Simulation summary

We ran r²SCAN on the Mo-Cl pair (Mo on Cu's site and Cl on Cu's site) in Cu (space group Fm-3m) (108-site supercell) (remark: not checked against measurements; only an order of magnitude, with no vibrational entropy) and found that its equilibrium log₁₀[c_pair/(c1 c2)] in dilute solution at 100 °C (c1 and c2 for unpaired atoms, all concentrations per host atom) is 2.9 and its equilibrium log₁₀[c_pair/(c1 c2)] in dilute solution at 400 °C (c1 and c2 for unpaired atoms, all concentrations per host atom) is 2.3.